Simulation summary

With r²SCAN, we obtain for recoil-free γ-ray resonance absorption by gold-197 in NbAu (space group P4/mmm) a quadrupole splitting (QS) at the Au site of -1.85 mm/s, an EFG tensor eigenvalue V<sub>zz</sub> for Au of -17.4 ×10²¹ V/m² and a η<sub>Q</sub>(Au) of 0.00.

With r²SCAN, we obtain for the 197Au Mössbauer spectrum of Sr2Au4Zn5 (space group Fmmm) a quadrupole splitting (QS) at the Au site of -1.42 mm/s, an EFG tensor eigenvalue V<sub>zz</sub> for Au of -13.4 ×10²¹ V/m² and a η<sub>Q</sub>(Au) of 0.09.